DFT results

crystal, space group, theory, result
K3NbO(AsO4)2, Pnma, HSE06, calculated VBM–CBM gap 5.01 eV
Pt8LaSrB2, P6/mmm, r2SCAN, intensity reflection coefficient at 450 nm 54 %; intensity reflection coefficient at 550 nm 57 %; intensity reflection coefficient at 633 nm 61 %; intensity reflection coefficient at 650 nm 60 %
Ga4Cu3, C2/m, r2SCAN, Cu 3d electron count per atom (filled states) 9.7; normalized first moment of the occupied Cu 3d projected density of states about EF -3.77 eV; Ga 4s electron count per atom (filled states) 1.2; normalized first moment of the occupied Ga 4s projected density of states about EF -6.24 eV; Ga 4p electron count per atom (filled states) 2.2; normalized first moment of the occupied Ga 4p projected density of states about EF -3.77 eV
Sn2Au2La, P4/nmm, r2SCAN, EFG Vzz (La) 3.77 ×10²¹ V/m²; electric field gradient asymmetry η at the lanthanum nucleus 0.00; magnitude of the La quadrupole coupling constant 18.8 MHz; highest pure quadrupole resonance frequency of lanthanum 4.02 MHz
MnBi4Te7, C2/m, r²SCAN+rVV10, stiffness matrix element C11 51.8 GPa; stiffness matrix element C12 26.0 GPa; stiffness matrix element C13 18.6 GPa; stiffness matrix element C22 66.8 GPa; stiffness matrix element C23 16.0 GPa; stiffness matrix element C33 53.2 GPa
AuFeSb4, P2/m, r2SCAN, compression modulus 76 GPa
Zr4AmGd3O14, R-3m, r2SCAN, spontaneous magnetization 0.59 T
SnY8Ge3Te4, R-3m, r²SCAN+rVV10, Te 5p electron count per atom (filled states) 4.6; normalized first moment of the occupied Te 5p projected density of states about EF -3.46 eV
Al3Cr2Ta4C3, C2/c, r2SCAN, average Bader charge of Ta 1.12 e; average Bader charge of Cr 0.67 e; average Bader charge of Al -0.08 e; average Bader charge of C -1.85 e
VGaSe3, P21/m, r²SCAN+rVV10, electron effective mass along [010] 1.2 m_0; electron effective mass me* at 4° from a 2.9 m_0; electron effective mass at 4° from c* 21 m_0
RhPd2AuIn4, R-3m, r2SCAN, first-neighbor distance r(Pd–In) 2.77 Å; first-neighbor distance r(Rh–In) 2.79 Å; first-neighbor distance r(Au–In) 2.87 Å
C12H11N5O, P21, HSE06, calculated smallest valence-to-conduction band separation at the same k-point 3.40 eV; calculated band gap including spin-orbit coupling 3.37 eV